DFT-PBEsol gives Cs3KV4N8 (cesium potassium vanadium nitride) (space group P-4m2, no. 115) (remark: doubtful) a harmonic average of the effective mass of holes over crystal directions of 0.255 m_0. DFT (r2SCAN) gives CsRbAs3 (cesium rubidium arsenide) (space group Fmmm, no. 69) a harmonic average of the effective mass of holes over crystal directions of 0.582 m_0. hybrid DFT (HSE06) gives Mg2HgZnSe2S2 (space group C2, no. 5) a harmonic average of the effective mass of holes over crystal directions of 0.435 m_0 and a mixing energy relative to Mg2HgZnSe4 and Mg2HgZnS4 in the I-42m structure of 4.017 meV/atom. DFT (r2SCAN) gives Cs3Au2I (cesium gold iodide) (space group C2/c, no. 15) (remark: doubtful) a harmonic average of the effective mass of holes over crystal directions of 1.409 m_0. DFT-PBEsol predicts that Na2MgSnSe4 (sodium magnesium tin selenide) (space group I-4, no. 82) has a harmonic average of the effective mass of holes over crystal directions of 0.549 m_0, an elastic tensor component C11 of 51.47 GPa, an elastic tensor component C12 of 22.09 GPa, an elastic tensor component C13 of 21.70 GPa and an elastic tensor component C33 of 16.43 GPa. DFT (r2SCAN) gives Pb2CdSSe2 (space group Imm2, no. 44) (remark: doubtful) a harmonic average of the effective mass of holes over crystal directions of 0.306 m_0. DFT-PBEsol gives Cu2Ga6AsP3Te4 (space group Fmm2, no. 42) (remark: doubtful: the gap is so narrow that the bands may be inverted) a harmonic average of the effective mass of holes over crystal directions of 0.105 m_0. AK13 gives CdHg2Te3 (space group Cmc21) a harmonic average of the effective mass of holes over crystal directions of 0.164 m_0. r2SCAN+D3(BJ) predicts that a nanosheet of AsNbO4 (space group P-1, no. 2) (2 layers thick) has a harmonic average of the effective mass of holes over crystal directions of 2.431 m_0. r2SCAN+rVV10 gives Sc2SnGeSb2Te8 (space group Pm, no. 6) a harmonic average of the effective mass of holes over crystal directions of 0.307 m_0 and a mixing energy relative to ScSnSbTe4 and ScGeSbTe4 in the R3m structure of 2.700 meV/atom. TM predicts that As2SSe2 (space group R-3m, no. 166) (remark: doubtful) has a harmonic average of the effective mass of holes over crystal directions of 0.371 m_0. DFT (LDA) gives NaLi3C4N4 (space group Pm, no. 6) (remark: doubtful) a harmonic average of the effective mass of holes over crystal directions of 5.686 m_0. LAK gives CdPbO3 (cadmium lead oxide) (space group R-3, no. 148) a harmonic average of the effective mass of holes over crystal directions of 2.038 m_0. DFT-PBEsol predicts that RbTlIn2I2Cl2 (space group P2/m) (remark: doubtful) has a harmonic average of the effective mass of holes over crystal directions of 0.345 m_0. rSCAN predicts that BiSbGa2O6 (space group Cm, no. 8) has a harmonic average of the effective mass of holes over crystal directions of 1.295 m_0. DFT (LDA) gives a nanosheet of In2HfSe3 (indium hafnium selenide) (space group P2_1/m, no. 11) (1-layer) a harmonic average of the effective mass of holes over crystal directions of 0.423 m_0. DFT (r2SCAN) predicts that Ca4Bi2AsPO12 (space group Cm, no. 8) (remark: doubtful: two programs disagree under PBEsol) has a harmonic average of the effective mass of holes over crystal directions of 6.989 m_0. GLLB-SC gives Zn3STeSe (space group Cc, no. 9) a harmonic average of the effective mass of holes over crystal directions of 0.327 m_0. DFT-PBEsol predicts that BeZnS2 (space group Pmn21) (remark: doubtful) has a harmonic average of the effective mass of holes over crystal directions of 0.711 m_0. DFT-PBEsol gives K2Y2Si2SeS7 (space group P1, no. 1) (remark: doubtful) a harmonic average of the effective mass of holes over crystal directions of 0.901 m_0. rev-vdW-DF2 predicts that In2AlTeSe2 (space group Cm, no. 8) has a harmonic average of the effective mass of holes over crystal directions of 0.173 m_0. r2SCAN+D3(BJ) predicts that a sheet of RhClI2 (space group C2/m) (2 layers) (remark: doubtful) has a harmonic average of the effective mass of holes over crystal directions of 3.632 m_0. r2SCAN+D3(BJ)-ATM predicts that a nanosheet of HfZr4Se10 (hafnium zirconium selenide) (space group C2/m, no. 12) (1-layer) has a harmonic average of the effective mass of holes over crystal directions of 0.199 m_0. MVS predicts that LuBiO4 (lutetium bismuth oxide) (space group I4_1/a, no. 88) (remark: doubtful) has a harmonic average of the effective mass of holes over crystal directions of 1.761 m_0. DFT-PBEsol predicts that Mg2Zn2SSeTe2 (space group P-4) has a harmonic average of the effective mass of holes over crystal directions of 0.427 m_0. DFT (r2SCAN) predicts that Sr2AgSbO6 (space group I4/m, no. 87) (remark: doubtful) has a harmonic average of the effective mass of holes over crystal directions of 1.002 m_0. DFT (r2SCAN) gives YSbS3 (space group P21/m) a harmonic average of the effective mass of holes over crystal directions of 0.720 m_0. DFT-PBEsol predicts that TeSe3O8 (space group C2) (remark: doubtful) has a harmonic average of the effective mass of holes over crystal directions of 2.637 m_0 and a VRH Poisson's ratio of 0.235. DFT (LDA) gives Cd3Zn2SeTe4 (space group R3m, no. 160) (remark: doubtful: the gap is so narrow that the bands may be inverted) a harmonic average of the effective mass of holes over crystal directions of 0.095 m_0. DFT-PBEsol gives Cd3HgZnS5 (cadmium mercury zinc sulfide) (space group R3m, no. 160) a harmonic average of the effective mass of holes over crystal directions of 0.243 m_0, a shear modulus (VRH average) of 18.80 GPa, a Young's modulus (Voigt–Reuss–Hill average) of 51.32 GPa, an elastic tensor component C11 of 91.24 GPa and an elastic tensor component C12 of 48.39 GPa. DFT (LDA) predicts that LiAuBr2 (space group R-3m) has a harmonic average of the effective mass of holes over crystal directions of 1.174 m_0. DFT (r2SCAN) predicts that Bi2SiO5 (space group Cmc21) has a harmonic average of the effective mass of holes over crystal directions of 1.317 m_0.